AgPd3Au2Sn8 (Pm)
functional: PET-MAD-S 1.6 (machine-learned potential)
polycrystalline shear modulus in the Voigt-Reuss-Hill approximation: 20.76 GPa
Young's modulus E in the Hill approximation: 57.01 GPa
highest Γ-point phonon frequency of the simulation cell: 181.1 cm⁻¹
ΔH_mix relative to Pd2AuSn4 (R-3m) and Ag2AuSn4 (R-3m): 3.629 meV per atom
VRH Poisson's ratio: 0.373
polycrystalline P-wave velocity: 3.310 km/s

BaSrAl4S8 (C222)
functional: PET-MAD-S 1.6 (machine-learned potential)
polycrystalline shear modulus in the Voigt-Reuss-Hill approximation: 22.67 GPa
Young's modulus E in the Hill approximation: 56.78 GPa
highest Γ-point phonon frequency of the simulation cell: 526.7 cm⁻¹
ΔH_mix relative to BaAl2S4 (Cccm) and SrAl2S4 (Cccm): 1.863 meV per atom
VRH Poisson's ratio: 0.253
polycrystalline P-wave velocity: 4.927 km/s

Fe2Ni3 (C2/m)
functional: MEAM (force field)
polycrystalline shear modulus in the Voigt-Reuss-Hill approximation: 75.91 GPa
Young's modulus E in the Hill approximation: 199.2 GPa
VRH Poisson's ratio: 0.312
polycrystalline P-wave velocity: 5.758 km/s
transverse acoustic velocity v_T in polycrystalline form: 3.011 km/s
θ_D^el: 445.4 K

Co4Pt4Ni5Rh (Pm)
functional: SevenNet-l3i5 (machine-learned potential)
polycrystalline shear modulus in the Voigt-Reuss-Hill approximation: 67.69 GPa
Young's modulus E in the Hill approximation: 183.5 GPa
highest Γ-point phonon frequency of the simulation cell: 327.9 cm⁻¹
ΔH_mix relative to Co2Pt2Ni3 (R3m) and Co2Pt2Rh3 (R3m): 1.445 meV per atom
VRH Poisson's ratio: 0.355
polycrystalline P-wave velocity: 4.800 km/s

Sc2AlN3 (C2/m)
functional: HSE06
polycrystalline shear modulus in the Voigt-Reuss-Hill approximation: 162.2 GPa
Young's modulus E in the Hill approximation: 393.9 GPa
VRH Poisson's ratio: 0.214
polycrystalline P-wave velocity: 10.22 km/s
transverse acoustic velocity v_T in polycrystalline form: 6.165 km/s
θ_D^el: 932.6 K

TiVRuSn (F-43m)
functional: MACE-MPA-0 (machine-learned potential)
polycrystalline shear modulus in the Voigt-Reuss-Hill approximation: 58.05 GPa
Young's modulus E in the Hill approximation: 156.6 GPa
C11: 238.6 GPa
C12: 139.5 GPa
C44: 64.50 GPa
VRH Poisson's ratio: 0.349

LaPdAuIn (R3m)
functional: PET-MAD-S 1.6 (machine-learned potential)
polycrystalline shear modulus in the Voigt-Reuss-Hill approximation: 26.00 GPa
Young's modulus E in the Hill approximation: 69.94 GPa
C11: 120.0 GPa
C12: 65.87 GPa
C13: 56.88 GPa
C33: 88.84 GPa

Sc5AuAl4 (P4/mmm)
functional: PET-OMAD-S (machine-learned potential)
polycrystalline shear modulus in the Voigt-Reuss-Hill approximation: 40.93 GPa
Young's modulus E in the Hill approximation: 104.8 GPa
C11: 98.12 GPa
C12: 73.51 GPa
C13: 68.36 GPa
C33: 99.02 GPa